Calculated properties

Formula & Theory & Shortest B–W bond length between adsorbate and surface [Å] & Shortest H–W bond length between adsorbate and surface [Å] & Shortest Cl–W bond length between adsorbate and surface [Å] & Longest B–H bond in the adsorbed species [Å] & Intramolecular B–Cl bond length of the adsorbed species [Å] \\
\hline
BH2Cl/W(110) & rev-vdW-DF2 & 2.28 & 1.96 & 2.55 & 1.29 & 1.89 \\